[HSE06 on r²SCAN geometries] CSi (space group No. 186), W dopant on the Si sublattice at the C core of the 30° Shockley partial on the basal plane, 4H polytype, Burgers vector 1/3⟨1-100⟩, line along ⟨11-20⟩, glide plane (0001), core structure: glide set, with its core atoms paired along the line, one defect per 12.3 Å of line (remark: not checked against measurements): most stable charge state (at the core, Fermi level at mid-gap) = 0.00 e, most stable charge state (in the bulk, Fermi level at mid-gap) = 1 e, transition level above the bulk valence band (+2/+1, at the core) = 0.54 eV, transition level above the bulk valence band (+1/0, at the core) = 1.38 eV, transition level above the bulk valence band (0/-1, at the core) = 2.03 eV, transition level above the bulk valence band (+2/+1, in the bulk) = 1.03 eV
[HSE06 on r²SCAN geometries] Si (space group No. 227), iridium replacing silicon at the Frank partial dislocation bordering an inserted extra plane, Burgers vector 1/3⟨111⟩, line along ⟨110⟩, fault plane (111), core structure: 5/7 ring, with every atom fourfold, one defect per 15.4 Å of line (remark: not checked against measurements): most stable charge state (at the core, Fermi level at mid-gap) = -1 e, most stable charge state (in the bulk, Fermi level at mid-gap) = 1 e, transition level above the bulk valence band (+1/0, at the core) = 0.44 eV, transition level above the bulk valence band (0/-1, at the core) = 0.51 eV, transition level above the bulk valence band (+1/0, in the bulk) = 0.61 eV, transition level above the bulk valence band (0/-1, in the bulk) = 0.93 eV